formula & symmetry & case & functional & average DOS within approximately ±0.2 eV of the Fermi level [states/eV per atom] \\
\hline
PbH4 & Cmcm & on the lattice of SnH4 & r²SCAN+rVV10 & 0.142 \\